Simulation summary

[HSE03] HfSSe, two-dimensional crystal: IP = 6.1 eV
[rSCAN] ordered Sb₂Se₁.₅Te₁.₅, two-dimensional crystal, under an in-plane biaxial strain of -3%: IP = 4.9 eV
[DFT-PBE] ordered PtS₀.₅Se₁.₅, two-dimensional crystal (remark: doubtful): IP = 5.6 eV
[DFT-HSE06] MoSTe, two-dimensional crystal (remark: doubtful): IP = 5.6 eV
[DFT-PBE] ordered Mo₀.₂₅W₀.₇₅S₀.₅Se₁.₅, two-dimensional crystal, under an in-plane biaxial strain of -3% (remark: doubtful): IP = 5.0 eV
[PBE0@PBE] Sb2Ge3O9, sheet, +1.5% uniaxial strain in its plane, at right angles to a shortest lattice vector, other dimensions held: IP = 7.8 eV
[DFT-PBEsol] Sb2OS2, sheet, +4.8% uniaxial strain in its plane, at right angles to a shortest lattice vector: IP = 5.4 eV
[DFT-PBEsol] ordered In₀.₅Ga₀.₅S₀.₅Se₀.₅, two-dimensional crystal, under an in-plane biaxial strain of -1%: IP = 6.1 eV
[HSE06@PBE] MoSeTe, two-dimensional crystal: IP = 5.1 eV
[DFT-HSE06] MoSe2, sheet: IP = 5.7 eV
[PBE0@PBE] GaSBr, two-dimensional crystal, under an in-plane biaxial strain of -0.5%: IP = 7.2 eV
[PBE0@PBE] SnW3Se6Te2, sheet (remark: doubtful: the step to a band edge, which was taken from another method's bands, may not hold here): IP = 5.0 eV
[DFT-PBE] Ga₃As₂N, two-dimensional crystal, keeping the Ga₃P₂N lattice: IP = 4.7 eV
[DFT-r2SCAN] WSTe, two-dimensional crystal (remark: doubtful): IP = 3.9 eV
[DFT (LDA)] MgY₂H₈, two-dimensional crystal: IP = 6.8 eV
[DFT-HSE06] Sn₃S₂Te₃Se, two-dimensional crystal (remark: doubtful): IP = 5.9 eV
[HSE03] ordered SnS₀.₅Se₀.₅, two-dimensional crystal (remark: doubtful: the k-points may have missed a band edge, or a crossing of bands): IP = 4.4 eV
[DFT-PBE] HfZrSn2S8, sheet, on the lattice of HfZrSn2Se8: IP = 6.7 eV
[PW91] BiSbSeTe₂, two-dimensional crystal, in-plane uniaxial ε = +1.5%, ⊥ shortest lattice translation: IP = 5.1 eV
[PBE+D2] MnI₂, two-dimensional crystal, keeping the MgI₂ lattice: IP = 5.4 eV
[DFT-PBEsol] CdSn3O4, sheet, on the lattice of MgSn3O4 (remark: doubtful): IP = 5.4 eV
[rSCAN] InSe, two-dimensional crystal: IP = 6.3 eV
[DFT-HSE06] MoS₂, two-dimensional crystal, keeping the MoSe₂ lattice: IP = 6.2 eV
[RPBE] NaSbSeTe, two-dimensional crystal, uniaxially strained by +2.4% along a shortest lattice vector: IP = 5.1 eV
[DFT-PBEsol] In₂GaSb₃Se₉, two-dimensional crystal (remark: doubtful): IP = 5.2 eV
[DFT-r2SCAN] ordered In₀.₇₅Ga₀.₂₅Se₀.₇₅S₀.₂₅, two-dimensional crystal, under an in-plane biaxial strain of -0.75% (remark: doubtful): IP = 6.2 eV
[DFT-PBE] CrGeTe3, sheet, +2.4% biaxial strain in its plane: IP = 5.1 eV
[DFT-PBE] In₆TeS₅, two-dimensional crystal (remark: doubtful): IP = 6.3 eV
[DFT-PBE] PtSSe, two-dimensional crystal (remark: doubtful): IP = 6.3 eV
[PBE+D3] SnP₂S₆, two-dimensional crystal, under an in-plane biaxial strain of +1%: IP = 6.5 eV
[DFT-PBEsol] SnO, two-dimensional crystal: IP = 5.5 eV
[DFT (LDA)] ordered Sn₀.₅Ge₀.₅O, two-dimensional crystal: IP = 5.8 eV